First-principles data

According to DD-PBE0 on HSE06 geometries, the F_O-La_Hf associate in hafnon (hafnium silicate) (charge -1, spin 1/2, about Cs symmetry, nucleus: Si with 3 O at 1.64 to 1.65 Å and 1 F at 1.85 Å, with the most spin) (remark: this charge is never the stable one) has a net spin on the atom (in its Voronoi cell) of 0.412 electrons. At the r2SCAN on HSE06 geometries level, Mg on Zr's site next to a vacancy of O in monoclinic ZrO2 in P21/c (charge +1, spin 1/2, on the O site with 3 Zr at a mean 2.09 Å, about C1 symmetry, nucleus: O with 3 Zr at 2.05 to 2.20 Å, 2.6 Å from the atom with the most spin) (remark: this charge is never the stable one) shows a net spin on the atom (in its Voronoi cell) of 0.087 electrons. At the DFT-HSE06 level, the F_O-Zr_La associate in hexagonal lanthanum oxide (charge +1, spin 1/2, on the O site with 6 La at a mean 2.73 Å, about C1 symmetry, nucleus: F with 5 La at 2.62 to 2.92 Å and 2 O at 2.95 to 3.00 Å, part of the defect, 3.32 Å from the atom with the most spin) shows a net spin on the atom (in its Voronoi cell) of 0.004 electrons and a net p spin on the atom (in its PAW sphere) of 0.001 electrons. At the PBEsol on HSE06 geometries level, an Os_Sn center in rutile tin dioxide (charge +3, spin 1/2, about D2h symmetry, nucleus: Os with 6 O at 1.85 to 1.89 Å, part of the defect and with the most spin) shows a net spin on the atom (in its Voronoi cell) of 0.543 electrons. At the DFT-HSE06 level, a Mo_Al center in aluminum nitride (AlN) (charge -1, spin 2, about C1 symmetry, nucleus: Mo with 4 N at 2.11 to 2.18 Å, part of the defect and with the most spin) shows a net spin on the atom (in its Voronoi cell) of 2.869 electrons, a net s spin on the atom (in its PAW sphere) of 0.013 electrons, a net p spin on the atom (in its PAW sphere) of 0.028 electrons, a net d spin on the atom (in its PAW sphere) of 2.261 electrons and a net f spin on the atom (in its PAW sphere) of 0.001 electrons. According to DD-PBE0 on HSE06 geometries, a Hg_Si center in zinc-blende Si₀.₅Ge₀.₅ (an ordered alloy, charge 0, spin 1, about C3v symmetry, nucleus: Si with 4 Ge at 2.39 to 2.41 Å, 2.39 Å from the atom with the most spin, mean of 6 alike) (remark: the ground state is unsure) has a net spin on the atom (in its Voronoi cell) of 0.036 electrons. At the r2SCAN on HSE06 geometries level, C on O's site next to Y on Zr's site in HfZrO4 in Pc (polar orthorhombic phase, Hf and Zr in alternate (001) planes, charge +2, spin 1/2, on the O site with 2 Hf and 2 Zr at a mean 2.19 Å, about C1 symmetry, nucleus: C with 2 O at 1.38 to 1.39 Å, 1 Hf at 2.26 Å and 2 Zr at 2.34 to 2.75 Å, part of the defect and with the most spin) shows a net spin on the atom (in its Voronoi cell) of 0.560 electrons. At the DD-PBE0 on HSE06 geometries level, a Pt_Si center in 3C-silicon carbide in F4̄3m, No. 216 (3C polytype, charge 0, spin 1, about Cs symmetry, nucleus: Pt with 4 C at 2.04 to 2.05 Å, part of the defect and with the most spin) (remark: the ground state is unsure) shows a net spin on the atom (in its Voronoi cell) of 0.563 electrons. At the r2SCAN on HSE06 geometries level, a Cd_In center in bixbyite indium oxide in Ia3̄, No. 206 (charge 0, spin 1/2, on the In site with 6 O at a mean 2.19 Å, about C2 symmetry, nucleus: Cd with 6 O at 2.14 to 2.35 Å, part of the defect, 2.14 Å from the atom with the most spin) shows a net spin on the atom (in its Voronoi cell) of 0.095 electrons. At the DFT-HSE06 level, the S_P-V_Ga associate in gallium phosphide (GaP) (charge -1, spin 1/2, about Cs symmetry, nucleus: P with 3 Ga at 2.33 to 2.37 Å, with the most spin, mean of 2 alike) shows a net spin on the atom (in its Voronoi cell) of 0.334 electrons, a net s spin on the atom (in its PAW sphere) of 0.025 electrons, a net p spin on the atom (in its PAW sphere) of 0.178 electrons and a net d spin on the atom (in its PAW sphere) of -0.001 electrons. At the PBEsol on HSE06 geometries level, a W_Ge center in germanium (Ge) (at the measured lattice, charge -1, spin 1/2, about D2d symmetry, nucleus: Ge with 4 Ge at 2.45 Å, 4.01 Å from the atom with the most spin, mean of 4 alike) shows a net spin on the atom (in its Voronoi cell) of 0.021 electrons. According to PBEsol on HSE06 geometries, the Nb_Hf-Sc_Hf associate in monoclinic hafnium oxide (charge +1, spin 1/2, about C1 symmetry, nucleus: Nb with 7 O at 1.88 to 2.28 Å, part of the defect, 4.27 Å from the atom with the most spin) has a net spin on the atom (in its Voronoi cell) of -0.002 electrons. According to r2SCAN on HSE06 geometries, the Mg_C-O_C associate in diamond (carbon) (charge +1, spin 3/2, about Cs symmetry, nucleus: C with 4 C at 1.52 to 1.55 Å, 4.74 Å from the atom with the most spin, mean of 4 alike) (remark: the ground state is unsure) has a net spin on the atom (in its Voronoi cell) of 0.038 electrons. At the DFT-HSE06 level, the B_Si-P_Si associate in sinoite (disilicon dinitride oxide) (charge -1, spin 1/2, about C1 symmetry, nucleus: P with 1 O at 1.65 Å and 3 N at 1.68 to 1.74 Å, part of the defect and with the most spin) (remark: this charge is never the stable one) shows a net spin on the atom (in its Voronoi cell) of 0.415 electrons, a net s spin on the atom (in its PAW sphere) of 0.072 electrons, a net p spin on the atom (in its PAW sphere) of 0.145 electrons and a net d spin on the atom (in its PAW sphere) of 0.069 electrons. At the r2SCAN on HSE06 geometries level, the Fe_Ga-Li_Ga associate in gallium nitride (GaN) (charge -1, spin 3, about Cs symmetry, nucleus: Fe with 4 N at 1.88 to 2.00 Å, part of the defect and with the most spin) (remark: a state with opposed spins is lower; not HSE06's ground state) shows a net spin on the atom (in its Voronoi cell) of 3.970 electrons. At the PBEsol on HSE06 geometries level, the Zn_Si-Niᵢ associate in silicon (Si) (charge 0, spin 1, about C3v symmetry, nucleus: Si with 4 Si at 2.34 to 2.37 Å and 1 Ni at 2.59 Å, 2.59 Å from the atom with the most spin, mean of 3 alike) (remark: the ground state is unsure) shows a net spin on the atom (in its Voronoi cell) of 0.010 electrons.